DFT results

| crystal | case | theory | remark | n<sub>s</sub>(defect) − n<sub>s</sub>(no defect) within the same atom's sphere |
|---|---|---|---|---|
| In-Ga-Zn oxide (amorphous, 5:1:3 metal atomic ratio) | Zn atom (with a share of the trapped electrons; neighbours O at 1.97, 1.97 and 2.03 Å; nearest metal In at 2.56 Å; 4.59 Å from the defect) at interstitial H (charge -1; as a hydroxyl; nearest metals Zn at 2.7 Å, In at 2.8 Å, In at 2.8 Å, In at 2.8 Å and Zn at 2.9 Å) | r²SCAN | a learned potential made the glass; it may ionize in a larger cell; metals trap two of the electrons, and in HSE06 such forms are almost never as stable as charge +1; includes a lasting rearrangement of the glass | 0.06 |